MgZn (space group Amm2, orthorhombic) / PET-OMat-S (machine-learned potential) (remark: doubtful: it relaxed to a cell whose proportions differ from the given one's by over 8%) / mixing enthalpy (reference states: Zn and Mg, both in space group P63/mmc) -46.46 meV per atom